Formula	Symmetry	Case	Functional	Remark	A_iso(¹¹⁵In) [MHz]	Axial component of the ¹¹⁵In hyperfine tensor, (A∥ − a_iso)/2 [MHz]
bixbyite indium oxide	Ia-3, No. 206	N_{O}-Zn_{In} pair, charge +3, spin 1/2, on the In site with 6 O at a mean 2.19 Å, about C1 symmetry, nucleus: In with 6 O at 2.12 to 2.31 Å, 3.39 Å from the atom with the most spin	r²SCAN on HSE06 geometries	the isotropic part lacks core polarization	56.2	4.94
zinc-blende indium phosphide	-	Si_{P}, charge 0, spin 1/2, about Cs symmetry, nucleus: In with 3 P at 2.55 to 2.59 Å and 1 Si at 2.56 Å, 2.56 Å from the atom with the most spin, mean of 2 alike	hybrid DFT (HSE06)	sensitive to the k-mesh; the isotropic part lacks core polarization	-56.5	10.5
InGaZnO4	P2/m	Li on Zn's site next to Zn on Ga's site, Ga and Zn ordered in rows, charge +1, spin 3/2, about C1 symmetry, nucleus: In with 6 O at 2.15 to 2.24 Å, 4.45 Å from the atom with the most spin	r²SCAN on HSE06 geometries	the isotropic part lacks core polarization	-26.5	0.41